First-principles data

Y_Hf–V_O pair at the 180° domain wall lying in the (100) plane of the polar o-phase (Pca2₁) of HfO2, same tetragonal distortion in both domains, no polar-layer offset, q = +1, complex at nonpolar parent coordinates (0, 0, 0) and (0.25, -0.25, 0.25), 3-coordinate O site, 51 Å² of DW per complex, DW motion without O leaving its cation tetrahedron | LDA on r2SCAN+rVV10 geometries (remark: not checked against measurements; the defect changes its form as the wall passes; a layer can be half reversed, so the wall's places are only nominal; the wall slides freely from some places; the fixed cell favours places midway through a step; depends on the cell's width; uncorrected for its images' field, which can attract the wall) | overall energy barrier for the domain wall to pass the defect, easier direction: 0.803 eV | overall DW propagation barrier across the defect site (harder direction): 0.964 eV
Al_Hf–V_O pair at the 180° domain wall lying in the (100) plane of the polar o-phase (Pca2₁) of HfO2, with the tetragonal pattern reversed and the polar layers in register, charge +1, defect at (0, 0, 0) and (-0.25, -0.25, 0.25) of the non-polar parent's cell, 3-fold O site, one defect per 51 Å² of wall, wall moving with oxygen crossing the cation plane | PBEsol on r2SCAN+rVV10 geometries (remark: not checked against measurements; the wall slides freely from some places; a well on the path isn't counted; uncorrected for its images' field, which can attract the wall) | overall energy barrier for the domain wall to pass the defect, easier direction: 0.910 eV | overall DW propagation barrier across the defect site (harder direction): 1.047 eV
Si on the Hf sublattice at the 180° domain boundary on (100) in polar orthorhombic HfO2 (Pca2_1, No. 29), defect at (0, 0, 0) of the nonpolar prototype cell, charge state 0, one per 51 Å² of a wall that preserves the tetragonal pattern and polar-layer registry and moves with each O staying in its cation tetrahedron | r2SCAN+rVV10 (remark: not checked against measurements; the fixed cell favours places midway through a step; depends on the cell's width) | overall energy barrier for the domain wall to pass the defect, easier direction: 1.035 eV | overall DW propagation barrier across the defect site (harder direction): 1.043 eV
O vacancy at the 180° domain wall on (010) in polar orthorhombic (Pca2₁) Hf0.5Zr0.5O2, X2^- mode keeps its sign across the DW, polar layers unshifted, [001] layered cation ordering, q = +1, O_3c site at (0.25, 0.75, 0.25) in the nonpolar reference cell, 1 defect/53 Å² of DW, DW motion by O shifts inside the cation tetrahedra | LDA on r2SCAN+rVV10 geometries (remark: not checked against measurements; the wall slides freely from some places; uncorrected for its images' field, which can attract the wall) | overall energy barrier for the domain wall to pass the defect, easier direction: 0.286 eV | overall DW propagation barrier across the defect site (harder direction): 0.322 eV